Calculations on GdSeI (Pmmn) with r2SCAN+rVV10 yield a mean atomic volume of 35.9 Å3/atom.

With TDDFT on the F centre (PBE0, in an embedded cluster), we obtain for Mg4Al6O12S (I-43m) a mean F-band absorption energy E_abs from time-dependent DFT of 3.29 eV, a TD-DFT energy of the lowest component of the F-centre absorption band of 3.289 eV and a F-center band splitting (TDDFT) of 0.00 eV.

With r2SCAN, against HSE06's band edges, we obtain for Cl_i in ordered PbZr0.4Ti0.6O3 (Pmm2) an acceptor level above the VBM of 0.81 eV and a min(ET − EV, EC − ET) for the deepest defect level of 0.81 eV.

With hybrid DFT (HSE06), we obtain for SrMg5P4 (P-3m1) a calculated smallest valence-to-conduction band separation at the same k-point of 2.64 eV and a calculated band gap with SOC of 1.90 eV.

Calculations on Zr3SnO8 (P1) with G₀W₀@r2SCAN (with r2SCAN's spin-orbit coupling added) yield a calculated smallest direct gap from G0W0 with spin-orbit coupling of 5.53 eV and a calculated ΔEg (direct minus fundamental, SOC-corrected G0W0) of 0.02 eV.

Calculations on the (010) surface of DyNiSn4 (Cmmm) (slab: large) with DFT (r2SCAN) yield a r2SCAN-calculated oxygen adsorption energy ΔE_O of -1.74 eV.

With HSE06 with spin-orbit coupling where it matters, at 300 K, we obtain for ordered MgTe0.75S0.25 (Pmm2) a density of states effective mass of holes calculated with the HSE06 hybrid functional of 1.70 m_0.

With r2SCAN+rVV10, we obtain for fergusonite-type neodymium tantalate a density of 8.20 g/cc and an energy relative to competing phases of -67 meV atom⁻¹.